Calculated properties

Crystal	Symmetry	Case	Method	Remark	Result
the reaction Al(N(CH3)2)(CH3)* → Al(CH3)* + N(CH3)2* on Mo(111)	-	-	rev-vdW-DF2	-	Al-N distance in the transition state (breaking bond) 2.77 Å; magnitude of the transition state's imaginary frequency (rigid slab) 65 cm-1; net Bader charge on the adsorbate in the transition state -0.09 e; zero-point correction to the forward barrier -0.05 eV
a stack of MoSe2, WSe2 and WSe2 (bottom to top) in AbA BaB AbA stacking	-	sites lettered from the bottom, anions in capitals, strained to a common lattice	HSE06 on r2SCAN+rVV10 geometries	not checked against measurements	valence band maximum relative to the vacuum above (at Γ) -5.324 eV; share of the valence band maximum on layer 1 from the bottom 13 %; share of the valence band maximum on layer 2 from the bottom 61 %; share of the valence band maximum on layer 3 from the bottom 26 %; conduction band minimum relative to the vacuum above (at K) -3.781 eV; share of the conduction band minimum on layer 1 from the bottom 100 %
4H-CSi	P63mc, #186	O interstitial neighboring a B dopant on a C site, 4H, k site of the C sublattice, charge state +2 with S = 1/2, near-Cs symmetry	r2SCAN on HSE06 geometries	-	net spin on all the B atoms 0.25 electrons; net spin on all the C atoms 0.40 electrons; net spin on all the O atoms 0.11 electrons; net spin on all the Si atoms 0.23 electrons
methylated amorphous SiO2 (a model of SiOCH), with 2.8 Si-CH3 and 1.4 OH per nm²	-	bis(ethylcyclopentadienyl)ruthenium adsorbed on a full inhibitor layer of HCOOH (bound by HCOOH + OH* → CHO2* + H2O; 1.4 per nm²), 1.45 nm² cell	ωB97M-V//r2SCAN+rVV10	not checked against measurements; one patch of a glass that a learned potential made; the slab may have a lower form	molecular adsorption energy (negative if bound) -0.77 eV
gas-phase reaction Ti(OEt)4 + H2 → TiH(OEt)3 + EtOH	-	-	ωB97M(2)//PBE0-D3(BJ)	not checked against measurements	reaction enthalpy at 298 K 138.8 kJ/mol
B2H6 adsorbed on Si(100)-(2×1) with one NH2 and one H per dimer, all NH2 on the same side of the row	-	coverage 0.85 × 10¹⁴ cm⁻², molecular state	r2SCAN+rVV10	-	net Bader charge on the adsorbate -0.03 e; vacuum level shift on adsorption 0.07 eV
tetragonal (P42/nmc) HfO2 with uncompensated vacancies on 6.25% of the O sites	-	stress-free, Hf32O60 cell	HSE06	not checked against measurements; the tetragonal cell is distorted, and is tetragonal only on average	mean optical permittivity 5.23
the gas-phase protolysis PtCl2(CO)2 + HI → PtClI(CO)2 + HCl	-	-	transition-state theory with Eckart tunneling on CCSD(T)//ωB97X-D3(BJ)	the same calculation in ωB97M-V missed its lab check on rates; its basis overbinds saddles with such heavy atoms, so the barrier is probably too low	log10 of the rate constant in cm³ molecule⁻¹ s⁻¹ (100 °C, high-pressure limit) -20.9; log10 of the rate constant in cm³ molecule⁻¹ s⁻¹ (200 °C, high-pressure limit) -19.3; log10 of the rate constant in cm³ molecule⁻¹ s⁻¹ (300 °C, high-pressure limit) -18.2; log10 of the rate constant in cm³ molecule⁻¹ s⁻¹ (400 °C, high-pressure limit) -17.4
the gas-phase dissociative electron attachment e⁻ + ZnH(SMe) → ZnH + SMe⁻	-	-	r2SCAN-D4//ωB97X-D3(BJ)	not checked against measurements	thermochemical threshold energy at 0 K 1.56 eV
amorphous oxide with a metal composition of In:Ga:Zn = 4:2:3	-	O atom (bonded to 2 In and 1 Zn; 3.27 Å from the defect) at interstitial H (charge +1; as a hydroxyl; nearest metals Zn at 2.4 Å, In at 2.4 Å, In at 2.7 Å, In at 2.8 Å and In at 3.0 Å)	r²SCAN	not checked against measurements; a learned potential made the glass; without the cell's charged background, about 0.2 eV higher per unit of positive charge; with the core hole its sign may differ	initial-state O 1s binding-energy shift (relative to its element's mean in the defect-free film) -0.91 eV; initial-state O 1s binding-energy shift (relative to the same atom without the defect) 0.29 eV
OH adlayer on the Si-terminated IrSi(011) surface (axes b < a < c)	-	supercell area of 1.57 nm²	r2SCAN+rVV10//rev-vdW-DF2	not checked against measurements	mean formation energy per adsorbate (0.6 per nm², against H2O(g) and H2(g)) -1.44 eV; mean formation energy per adsorbate (2.5 per nm², against H2O(g) and H2(g)) -1.44 eV; mean formation energy per adsorbate (5.1 per nm², against H2O(g) and H2(g)) -1.45 eV; mean formation energy per adsorbate (5.7 per nm², against H2O(g) and H2(g)) -1.31 eV
a-InGaZnO4	-	Zn atom (bonded to 5 O; to 4 O without the defect; 3.74 Å from the defect) at an O vacancy (charge +2; the missing O was bonded to 3 In and 1 Zn; nearest metals In at 2.2 Å, In at 2.4 Å, Zn at 2.5 Å, In at 2.5 Å and Zn at 3.1 Å)	r²SCAN	not checked against measurements; a learned potential made the glass; without the cell's charged background, about 0.2 eV higher per unit of positive charge; with the core hole its sign may differ	initial-state Zn 1s binding-energy shift (relative to its element's mean in the defect-free film) -0.61 eV; initial-state Zn 1s binding-energy shift (relative to the same atom without the defect) -0.10 eV